DFT results

N2H4 adsorbed on Ir(111) precovered with 13.6 F per nm², 1.03 nm² cell
functional: r2SCAN+rVV10//rev-vdW-DF2
remark: the same calculation in rev-vdW-DF2 missed its lab check on clean surfaces
E_ads (negative if bound): -5.06 eV
ΔΔE_ads vs. clean surface (positive = weaker binding): -3.06 eV

free-standing (0001) film of 4 cation layers cut from hexagonal (P-3m1) La2O3, hkl for a 3.9 × 3.9 × 6.1 Å cell, 2×2 in-plane cell, +3 H2O per face per 53 Å²
functional: r2SCAN+rVV10
remark: not checked against measurements; the film left that phase as it relaxed, and what it became depends on the search; the phase may yet survive in DFT
effective coordination number (ECoN) of cation layer 1, counted from the surface (average of the two surfaces): 6.3
effective coordination number (ECoN) of cation layer 2, counted from the surface (average of the two surfaces): 6.3

a-InGaZnO4 cooled at a rate of 270 × 10¹² K/s, Ga atom (bonded to 4 O; 1.91 Å from the defect) at an O vacancy (charge +2; the missing O was bonded to 2 In and 1 Ga; nearest metals Ga at 1.9 Å, In at 2.4 Å, In at 2.6 Å, Ga at 3.5 Å and Ga at 3.5 Å)
functional: DFT-r2SCAN
remark: such values missed their lab check; a learned potential made the glass
⁷¹Ga quadrupole coupling C_Q (eQV_zz/h): 35.9 MHz
EFG asymmetry parameter η: 0.31

amorphous mixed oxide of indium, gallium and zinc in the atomic proportions 5:1:6, O atom (of those within 4 Å) whose 1s level changes most at an O vacancy (charge 0)
functional: HSE06 ΔSCF on r2SCAN geometries
remark: not checked against measurements; a learned potential made the glass; some sites may ionize in a larger cell; some sites include a lasting rearrangement of the glass
O 1s XPS binding-energy shift from the element's mean in the defect-free film (15-site average): 0.07 eV
O 1s chemical shift with respect to the average O 1s binding energy in the defect-free film, lowest of 15 sites: -1.34 eV
O 1s core-level shift (CLS) from the mean O 1s BE of the defect-free film, maximum across 15 sites: 0.91 eV
1σ spread of the O 1s core-level binding-energy shift over 15 sites: 0.53 eV

monoclinic HfO2 in No. 14, Au at the Hf position (Au_Hf), charge +2, spin 1/2, about C1 symmetry, nucleus: O with 3 Hf at 2.15 to 2.20 Å, with the most spin
functional: r2SCAN on HSE06 geometries
quadrupolar coupling constant χ of oxygen-17: -10.9 MHz
local spin population from Voronoi analysis: 0.680 electrons

gas-phase reaction InH2(NiPr2) → InH3 + iPrN=CMe2
functional: ωB97M-V//PBE0-D3(BJ)
remark: not checked against measurements
enthalpy change of the reaction at 298 K: 82.9 kJ mol⁻¹
G(products) − G(reactants) at 298 K and 1 bar: 32 kJ mol⁻¹
G(products) − G(reactants) at 500 K and 1 bar: -2 kJ mol⁻¹
G(products) − G(reactants) at 700 K and 1 bar: -36 kJ mol⁻¹

bare RuAl(110) surface, C atom (in C8H12Pt; bonded to H and 2 C, and to Ru of the surface; C-C 1.46 to 1.47 Å, C-surface Ru 2.16 Å) of reacted Pt(MeCp)Me3 (split into C8H12Pt (on Al and Ru), CH3 (on Al and Ru) and H (on Ru)), 1.00 nm⁻² coverage
functional: r2SCAN ΔSCF on r2SCAN+rVV10 geometries
remark: not checked against measurements; other products may be lower
core-level C 1s binding-energy shift (relative to C bonded to H, 2 C and Pt in gaseous Pt(MeCp)Me3, 1.43, 1.43 and 2.33 Å from its heavy neighbours, after adding the adsorbate-free surface's work function): -0.80 eV
initial-state part of the C 1s shift (relative to C bonded to H, 2 C and Pt in gaseous Pt(MeCp)Me3, 1.43, 1.43 and 2.33 Å from its heavy neighbours, after adding the adsorbate-free surface's work function): 1.84 eV
final-state (screening) part of the C 1s shift (relative to C bonded to H, 2 C and Pt in gaseous Pt(MeCp)Me3, 1.43, 1.43 and 2.33 Å from its heavy neighbours, after adding the adsorbate-free surface's work function): -2.64 eV

reaction Rh(MeCp)(chd)(g) + 1/4 CH3CH2OH(g) → Rh(s) + C6H6(g) + 1/4 CH2CO(g) + 3 C2H2(g) + 2 H2(g), chd: 1,3-cyclohexadiene
functional: CCSD(T) with measured sublimation enthalpies
reaction enthalpy at 298 K: 6.46 eV

AlCl3/β-Si3N4(10-10) with 4.5 NH2 and 4.5 NH per nm², coverage 0.76 × 10¹⁴ cm⁻², molecular state
functional: r2SCAN+rVV10
q_ads (Bader, net): -0.02 e
change in vacuum level on adsorption: 1.35 eV

one Al atom on a suspended 1H-MoS2 monolayer having a single upper-face S vacancy, with 4% biaxial tensile strain, relaxed adsorption geometry, approach from above, periodic sheet of 80 atoms
functional: HSE06+rVV10 on r2SCAN+rVV10 geometries
highest occupied molecular orbital (HOMO) energy with respect to the vacuum on the atom's side of the sheet: -6.00 eV
ε_LUMO relative to E_vac on the atom's side: -5.35 eV

ferroelectric Pca2_1 Hf0.5Zr0.5O2(001) film sandwiched between Mo(110) electrodes under short-circuit conditions, film: ordered alloy of 8 cation planes, electrodes: bcc Mo strained to the film, interfaces: abrupt, single domain, P reference: cubic fluorite, added H at top interface: 1/2 per outermost cation, P direction: toward top interface
functional: RPBE on r2SCAN+rVV10 geometries
remark: not checked against measurements
Δ(E_CBM − EF) at the top interface relative to the stoichiometric termination: 0.38 eV

heavily Sn-doped GaN (P6₃mc) at a doping level of 6.1×10²⁰ cm⁻³ (1.39% of Ga replaced), periodic dopants in charge state q = 0, undoped lattice parameters from r2SCAN, w/o SOC
functional: LAK on r2SCAN geometries
remark: not checked against measurements
doped-to-undoped band velocity ratio at the Fermi surface, corrected for supercell band folding: 0.95
band-unfolding weight on the Fermi surface: 87 %
proportion of the band's wavefunction weight on Sn sites at E = EF: 5.1 %
band weight on replaced host atom (undoped, at FS): 0.5 %

gas-phase reaction Al(nPr)Cl2 → AlHCl2 + propene
functional: transition-state theory on ωB97M(2)//PBE0-D3(BJ)
remark: not checked against measurements
log10 of the high-pressure-limit rate constant in s⁻¹ at 200 °C: -3.3
log10 of the high-pressure-limit rate constant in s⁻¹ at 300 °C: -0.5
log10 of the high-pressure-limit rate constant in s⁻¹ at 400 °C: 1.5

gas-phase dissociation AuMe(C2H4) → Au(C2H4) + CH3
functional: B2GP-PLYP-D3(BJ)//ωB97X-D3(BJ)
remark: not checked against measurements
D_0: 3.30 eV

amorphous mixed oxide of indium, gallium and zinc in the atomic proportions 2:3:1, Ga atom (neighbours O at 1.84, 1.85 and 1.96 Å; nearest metal Ga at 2.88 Å; 1.8 Å from the defect) with the most spin in its sphere at an O vacancy (charge +1; the missing O was bonded to 1 In and 2 Ga; nearest metals Ga at 1.8 Å, In at 2.3 Å, Ga at 2.6 Å, Ga at 3.4 Å and Ga at 3.8 Å)
functional: DFT-r2SCAN
remark: a learned potential made the glass; this form is never the stable one in HSE06
s-projected atomic spin population (PAW sphere): 0.126 electrons
p-orbital spin population in the atom's PAW sphere: 0.101 electrons
d contribution to the atomic spin moment inside the PAW sphere: 0.004 electrons

amorphous sp²-bonded BN, reaction B-N + H2 → B-H + H-N of one molecule with one B-N bond, at one 1.46 Å bond picked as typical, with the attacked B bonded to 3 N, and the leaving N to 3 B at angles of 119° and 129° to the bond
functional: r2SCAN on r2SCAN+rVV10 geometries
remark: not checked against measurements; the glass is a bond-switching model
ΔE(free molecule + empty glass → pre-reaction complex): -0.05 eV